Computed values

crystal; case; theory; remark; result
bare RuO2(110); reaction aniline → NHPh* + H* (by N-H scission), 1.18 nm² cell; rev-vdW-DF2//r2SCAN+rVV10; "r2SCAN+rVV10 missed its lab check on barriers; its electronic state is in doubt; r2SCAN+rVV10's magnetism here may be an artefact"; "activation barrier (from the adsorbed state) 0.32 eV; transition-state energy (relative to the separated reactants) -1.99 eV"
dissociative electron ionisation of an isolated GeH₂Cl₂ molecule into GeHCl₂⁺, atomic hydrogen and 2 outgoing electrons; -; B2GP-PLYP-D3(BJ)//ωB97X-D3(BJ); not checked against measurements; thermochemical threshold energy at 0 K 11.50 eV
parallel bilayer of PtSe2 on HfS2 midway between AbC AbC and AbC BcA stacking; registry given bottom first, anions in caps, strained to a shared lattice constant a; r2SCAN+rVV10; not checked against measurements; "energy relative to AbC AbC stacking 20.58 meV per unit cell; interlayer spacing between the facing atomic planes 3.215 Å; electrostatic potential step (vacuum above minus below) 5.7 mV"
Ge(100)-(2×1)-H phase with all dimers doubly occupied as H–Ge–Ge–H; band of the symmetric C-H stretch of CH3 bonded to N (6 modes per cell) at the reacting site after the step Ge-H* + Hf(NMe2)4 → Ge-Hf(NMe2)3* + HNMe2, simulation cell of 1.3 nm²; r2SCAN+rVV10; the product may have lower forms; "harmonic wavenumber of the band's lowest mode 2914 cm-1; harmonic wavenumber of the band's highest mode 2949 cm-1; harmonic wavenumber (as seen by a field normal to the surface) 2946 cm-1; harmonic wavenumber (as seen by a field parallel to the surface) 2939 cm-1"
Al-terminated θ-CuAl2(110) / 4 atomic planes of bcc W(110) / Al-terminated θ-CuAl2(110) junction; stacking sequence from the bottom, 4:11:4 surface-cell match, coherency strain at most 3%, relative azimuthal rotation of close-packed rows between neighbours 14° then 14°; PBEsol + Landauer transport; "the same calculation in r2SCAN missed its lab check on sharp joins of pure metals; an idealized interface; may not be converged; a lower structure may exist"; "specific resistance 3.83 fΩ m²; mean electron reflection probability 77.7 %; Landauer conductance per area 0.2031 ×10¹⁵ S/m²"
gaseous FeCp(CO)2; name: dicarbonyl(cyclopentadienyl)iron; ωB97M-V without VV10//ωB97X-D3(BJ); not checked against measurements; mean static electronic polarizability 16.3 Å³
monovacancy on the (111) surface of bcc molybdenum; bulk-truncated surface; RPBE; "not checked against measurements; this ideal face wouldn't be stable in equilibrium"; formation energy (against the bulk) 0.59 eV
a-InGaZnO₄ (cooling rate 270 K/ps); "O atom (bonded to 1 In and 2 Ga; 3.01 Å from the defect) at interstitial H (charge -1; as a hydroxyl; nearest metals Zn at 2.6 Å, In at 2.6 Å, In at 2.7 Å, Ga at 3.0 Å and In at 3.4 Å)"; DFT-r2SCAN; "such values missed their lab check; a learned potential made the glass; metals trap two of the electrons, and in HSE06 such forms are almost never as stable as charge +1"; "quadrupole coupling C_Q of ¹⁷O 5.06 MHz; field-gradient asymmetry η 0.61"
a-SiO₂ with a surface OH coverage of 4.1 per nm²; "reaction O-H* + WF6 → O-WF5* + HF at a full inhibitor layer of (dimethylamino)trimethylsilane (bound by SiMe3(NMe2) + H* → SiC3H9* + C2H7N; 2.8 per nm²), less one molecule per cell,, 1.45 nm² supercell, gas pressure 10 Pa"; transition-state theory on optB88-vdW//r2SCAN+rVV10; "not checked against measurements; one patch of a glass that a learned potential made; the slab has a lower form; with estimated vibrations"; "Arrhenius activation energy of the reaction from the adsorbed state (400 °C) 1.04 eV; log10 of the rate constant of the reaction from the adsorbed state in s⁻¹ (400 °C) 3.7; log10 of the reverse rate constant in s⁻¹ (400 °C) 9.5; log10 of the reaction probability per collision (400 °C) -9.1"
amorphous oxide of In and Zn in the atomic ratio 1:3; "O atom (bonded to 1 In and 3 Zn; 2.66 Å from the defect) at an O vacancy holding one H (charge +1; as H on metal; the missing O was bonded to 1 In and 3 Zn; nearest metals Zn at 1.7 Å, In at 2.1 Å, Zn at 2.2 Å, Zn at 2.5 Å and Zn at 3.1 Å)"; DFT-r2SCAN; "not checked against measurements; a learned potential made the glass; without the cell's charged background, about 0.2 eV higher per unit of positive charge; with the core hole its sign may differ"; "initial-state O 1s binding-energy shift (relative to its element's mean in the defect-free film) 0.43 eV; initial-state O 1s binding-energy shift (relative to the same atom without the defect) 0.29 eV"
Si at the Ru(0001)/N-terminated wurtzite AlN(0001̄) coincidence interface; one solute per 0.76 nm² of interface, lattice-matched at 4:3 surface cells with a 30° twist, mismatch strain of 0.5% and 0.5% taken up by AlN; DFT-PBEsol; "not checked against measurements; an idealized interface, with no sites tried inside the AlN"; segregation energy from a substitutional site in bulk Ru (negative if bound) (most stable site) -0.76 eV
SiCl₄* dissociation to SiCl₃* and Cl* on NiSi(010) with mixed Ni/Si termination (indexed with b < a < c); -; RPBE//rev-vdW-DF2; -; energy of the transition state relative to the gas-phase reactant 1.10 eV